Computed values

Calculations on a neutral missing carbon atom (site 3 of 6) in Hf3ZrC3N (Cm) (pure-element reservoirs, 48-atom supercell) with r2SCAN+SOC (remark: doubtful: it includes the strain energy of another functional's geometry) yield a defect formation energy of 2.09 eV.

Calculations on a neutral O interstitial in HfRh6Ga (P4/mmm) (32-atom cell, from the pure elements) with r2SCAN+D3(BJ)-ATM yield a defect formation energy of -1.07 eV.

Calculations on a neutral missing aluminum atom (14-fold site) in Ru3CoNi2Al6 (I4/mmm) (pure-element reservoirs, 24-atom supercell) with HSE06 (remark: doubtful: it includes the strain energy of another functional's geometry) yield a defect formation energy of 4.34 eV.

Calculations on a neutral missing gold atom (site 2 of 3) in Au5Ag6Cu (Immm) (pure-element reservoirs, 36-atom supercell) with PBEsol yield a defect formation energy of 1.05 eV.